Simulation summary

When a metal with a share of the trapped electrons at an O vacancy holding one H (charge -1; with two electrons trapped on metals) in a-In2O3 is calculated with r²SCAN ΔSCF (remark: not checked against measurements; a learned potential made the glass; most sites may ionize in a larger cell; some sites aren't minima in HSE06; some sites include a lasting rearrangement of the glass; most sites are probably less stable than at charge +1), the 1σ spread of the In 3d core-level binding-energy shift over 17 sites where that atom is In is 0.22 eV.